PtCu, (11-20)-cut slab, about 10 Å thick ({110} on the underlying cubic axes) by RPBE -> calculated E_gap 0.0 eV
Sn3GeHf2N8 in Pm by DFT (PBE) -> calculated E_gap 0.7 eV
BiIr2NbS8 in Pmn2_1, nanosheet, 1 layer by DFT-LDA (remark: doubtful: the gap is so narrow that the bands may be crossed or inverted) -> calculated E_gap 0.1 eV
Ta2O5 in Pmmn, (010) surface, 19.7 Å film by HSE06@PBE -> calculated E_gap 3.0 eV [experiment: bulk Ta2O5 (phase not stated): band gap 4.0 eV (approximate)]
(001) NiNbO4 surface in P2/c, 9.9 Å film by hybrid DFT (HSE06) -> calculated E_gap 1.9 eV
(110) rocksalt BaO surface, 11.7 Å film by DFT (PBE) -> calculated E_gap 1.5 eV [experiment: bulk BaO (Fm-3m): band gap 3.9 eV]
CrTaTe4 in Pmn21, sheet, 2 layers by rev-vdW-DF2 -> calculated E_gap 0.0 eV
K2Pb2PSb in P3m1, (11-20) surface, 6.7 Å film by DFT (PBE) -> calculated E_gap 0.5 eV
(100) CoNbO4 surface in C2/m, 5.8 Å film by PBEsol+U -> calculated E_gap 1.8 eV
vaesite (NiS2), (110)-oriented surface, 3.9 Å film by DFT (PBEsol) -> calculated E_gap 0.2 eV [experiment: bulk NiS2 (vaesite, Pa-3): band gap 0.27 eV (300 K, approximate value)]
InGa2PAs2 in Imm2 by HSE06@PBE -> calculated E_gap 1.2 eV
CdHg3Te4 in P-43m by PBEsol+D3(BJ) -> calculated E_gap 0.0 eV